First-principles data

compound & symmetry & theory & result \\
\hline
La$_2$OSe$_2$ & Cmc2$_1$, orthorhombic & PBEsol & Voigt–Reuss–Hill shear modulus 27.71 GPa; Young's modulus E in the Hill approximation 73.37 GPa; isotropic Poisson ratio (VRH) 0.324; v$_L$ (polycrystal) 4.147 km/s; polycrystalline transverse sound velocity 2.117 km/s \\
TiRu4SiGe2 & Pmmm & PBEsol & Voigt–Reuss–Hill shear modulus 98.98 GPa; Young's modulus E in the Hill approximation 262.3 GPa; mixing energy relative to TiRu$_4$Si$_3$ and TiRu$_4$Ge$_3$ in the Pmmm structure 13.56 meV/atom; isotropic Poisson ratio (VRH) 0.325; v$_L$ (polycrystal) 6.251 km/s; polycrystalline transverse sound velocity 3.184 km/s \\
CoIrMnGe & F-43m, cubic & PET-OMat-S (machine-learned potential) & Voigt–Reuss–Hill shear modulus 68.11 GPa; Young's modulus E in the Hill approximation 182.2 GPa; C$_{11}$ 243.2 GPa; C$_{12}$ 158.1 GPa; C$_{44}$ 93.39 GPa; isotropic Poisson ratio (VRH) 0.337 \\
TiRu4Si2Ge & Pmmm & PBEsol & Voigt–Reuss–Hill shear modulus 108.6 GPa; Young's modulus E in the Hill approximation 285.5 GPa; mixing energy relative to TiRu$_4$Si$_3$ and TiRu$_4$Ge$_3$ in the Pmmm structure 10.76 meV/atom; isotropic Poisson ratio (VRH) 0.315; v$_L$ (polycrystal) 6.593 km/s; polycrystalline transverse sound velocity 3.427 km/s \\
Ag$_2$BaSiSTe$_3$ & P1, triclinic & PBEsol & Voigt–Reuss–Hill shear modulus 13.58 GPa; Young's modulus E in the Hill approximation 35.24 GPa; isotropic Poisson ratio (VRH) 0.297 \\
Ta$_6$Hf$_2$SiGe$_3$ & C2, monoclinic & SevenNet-0 (machine-learned potential) & Voigt–Reuss–Hill shear modulus 49.99 GPa; Young's modulus E in the Hill approximation 137.9 GPa; maximum zone-centre vibrational frequency of the computational cell 318.3 cm^-1; mixing energy relative to HfTa$_3$Si$_2$ and HfTa$_3$Ge$_2$ in the Fmm2 structure 3.079 meV/atom; isotropic Poisson ratio (VRH) 0.379; v$_L$ (polycrystal) 4.385 km/s \\
AlInAu$_2$Te$_4$ & I-42m, tetragonal & r²SCAN & Voigt–Reuss–Hill shear modulus 16.83 GPa; Young's modulus E in the Hill approximation 45.56 GPa; C$_{11}$ 65.71 GPa; C$_{12}$ 45.28 GPa; C$_{13}$ 44.77 GPa; C$_{33}$ 65.88 GPa \\
Al$_2$AuPdCa & Fmm2, orthorhombic & PET-MAD-S 1.6 (machine-learned potential) & Voigt–Reuss–Hill shear modulus 26.77 GPa; Young's modulus E in the Hill approximation 72.69 GPa; isotropic Poisson ratio (VRH) 0.357; v$_L$ (polycrystal) 4.238 km/s; polycrystalline transverse sound velocity 1.997 km/s; θ$_D$ from elastic constants 247.9 K \\
FeMn$_5$ & P-6m2, hexagonal & PET-OMat-S (machine-learned potential) & Voigt–Reuss–Hill shear modulus 110.3 GPa; Young's modulus E in the Hill approximation 265.0 GPa; maximum zone-centre vibrational frequency of the computational cell 292.9 cm^-1; ΔE$_{mix}$ vs. P6/mmm Fe and P6/mmm Mn -12.07 meV/atom; isotropic Poisson ratio (VRH) 0.201; v$_L$ (polycrystal) 5.907 km/s \\
Mg2GeSiAs4 & I-4 & MACE-MPA-0+D3(BJ) (machine-learned potential) & Voigt–Reuss–Hill shear modulus 21.45 GPa; Young's modulus E in the Hill approximation 58.05 GPa; C$_{11}$ 100.5 GPa; C$_{12}$ 64.73 GPa; C$_{13}$ 58.54 GPa; C$_{33}$ 62.48 GPa \\
Ba3TaNbTiO9 & P3m1 & SevenNet-l3i5 (machine-learned potential) & Voigt–Reuss–Hill shear modulus 78.18 GPa; Young's modulus E in the Hill approximation 200.1 GPa; maximum zone-centre vibrational frequency of the computational cell 642.7 cm^-1; mixing energy relative to Ba$_3$Ta$_2$TiO$_9$ and Ba$_3$Nb$_2$TiO$_9$ in the P-3m1 structure -5.237 meV/atom; isotropic Poisson ratio (VRH) 0.280; v$_L$ (polycrystal) 6.057 km/s \\
H$_8$N$_2$IBr & P4mm, tetragonal & LDA & Voigt–Reuss–Hill shear modulus 11.62 GPa; Young's modulus E in the Hill approximation 28.85 GPa; mixing energy relative to H$_4$NI and H$_4$NBr in the P4/nmm structure 4.993 meV/atom; isotropic Poisson ratio (VRH) 0.241 \\
Sc$_7$ZrMg$_6$ & Amm2, orthorhombic & PET-MAD-S 1.6 (machine-learned potential) & Voigt–Reuss–Hill shear modulus 27.05 GPa; Young's modulus E in the Hill approximation 68.14 GPa; maximum zone-centre vibrational frequency of the computational cell 247.6 cm^-1; isotropic Poisson ratio (VRH) 0.260; v$_L$ (polycrystal) 5.507 km/s; polycrystalline transverse sound velocity 3.139 km/s \\
Al$_4$Ga$_6$As$_3$NP$_6$ & C2, monoclinic & PET-OMAD-S (machine-learned potential) & Voigt–Reuss–Hill shear modulus 43.82 GPa; Young's modulus E in the Hill approximation 111.3 GPa; maximum zone-centre vibrational frequency of the computational cell 568.1 cm^-1; mixing energy relative to Ga$_3$Al$_2$N$_2$P$_3$ and Ga$_3$Al$_2$As$_2$P$_3$ in the I-4m2 structure 2.091 meV/atom; isotropic Poisson ratio (VRH) 0.270; empirically estimated Vickers hardness 6.617 GPa \\
Ag$_2$GeTe$_3$ & Cc, monoclinic & SevenNet-0 (machine-learned potential) & Voigt–Reuss–Hill shear modulus 6.01 GPa; Young's modulus E in the Hill approximation 17.08 GPa; isotropic Poisson ratio (VRH) 0.420; v$_L$ (polycrystal) 2.764 km/s; polycrystalline transverse sound velocity 1.024 km/s; θ$_D$ from elastic constants 108.6 K \\
RbLiH2Cl4 & I222 & PET-MAD-S 1.6 (machine-learned potential) & Voigt–Reuss–Hill shear modulus 7.27 GPa; Young's modulus E in the Hill approximation 18.73 GPa; isotropic Poisson ratio (VRH) 0.289; v$_L$ (polycrystal) 3.396 km/s; polycrystalline transverse sound velocity 1.850 km/s; θ$_D$ from elastic constants 215.7 K \\